Simulation summary

ZnIn2SnP4 (I-42m) (temperature: 300, mass of: Zn, mass: 24.3) was studied in Boltzmann equation in r2SCAN+rVV10, with Zn's mass set to 24.3, where its average lattice thermal conductivity at 300 K (BTE, r2SCAN) with the atomic mass of one element changed equals 31.50 W m⁻¹ K⁻¹, its r2SCAN Boltzmann-transport lattice thermal conductivity κ$_{l}$ along the best-conducting direction at 300 K after mass substitution on one element equals 31.89 W m⁻¹ K⁻¹, its lattice thermal conductivity along the least conductive direction at 300 K (BTE, r2SCAN, one element's atomic mass modified) equals 30.71 W m⁻¹ K⁻¹, its κ$_{lat}$ anisotropy ratio (max/min) at 300 K from the r2SCAN phonon BTE with mass substitution on a single element equals 1.04, its κ$_{lat}$ (avg., isotopically pure, 300 K, r2SCAN-BTE, mass of one element modified) equals 33.34 W m⁻¹ K⁻¹ and its average frequency-normalised phonon broadening at 300 K from Boltzmann transport in r2SCAN with a modified mass for one element equals 0.39 %.

Within HSE06, GePN3 (Cc) is found to have a computed VBM–CBM gap of 5.30 eV.

Within HSE06, tetragonal CrTiSbO$_{6}$ (#102) is found to have a Λ$_{50}$ at 300 K (phonon BTE, HSE06) of 97.7 nm, a Γ$_{4ph}$/Γ$_{total}$ of heat-carrying modes (300 K, BTE, HSE06) of 2.8 % and a proportion of κ$_{lat}$ remaining with grain-boundary scattering in 50 nm grains at 300 K (HSE06 hybrid functional) of 42.1 %.

ZrGe2O6 (P42/mnm) was studied in r2SCAN, where its mass per unit volume equals 5.85 g cm⁻³, its energy relative to competing phases equals 124 meV atom⁻¹ and its cohesive energy per atom equals 5.74 eV per atom.